According to r²SCAN, the (101) surface plane of NiTh5N4 in Cmcm (treated as non-magnetic) has a work function of 2.24 eV.
At the r²SCAN level, Ge2B2O7 in C2/m shows a density of 4.97 g/cm³, an energy above competing phases of 147 meV/atom and a cohesive energy of 5.64 eV/atom.
At the r2SCANh level, GaAlO3 in R32 shows a net moment of 0.00 μB/atom.
At the r²SCAN level, ScMg2Si2 in P4/mmm shows a volume of 19.0 Å³/atom.
According to r²SCAN, Au2RuO5 in Pmmm has a largest atomic moment of 0.75 μB, a magnetisation of 0.00 T, a size of the spin polarisation at Fermi level of 0.00 % and a lead of parallel spins over the best other order of -62 meV per magnetic atom.
At the r2SCAN+rVV10 level, In3SbS4 in P1 (treated as non-magnetic) shows a density of 5.40 g/cm³, a cohesive energy of 3.38 eV/atom and a states at Fermi level of 0.029 per eV per atom.
At the r2SCAN+rVV10 level, AuInMoS4 in P2 shows a density of 5.63 g/cm³, an energy above competing phases of 97 meV/atom, a cohesive energy of 4.16 eV/atom and a states at Fermi level of 0.05 per eV per atom.
According to r2SCAN+D4, Sb4As2Te3 in P-3m1 has a volume of 29.6 Å³/atom.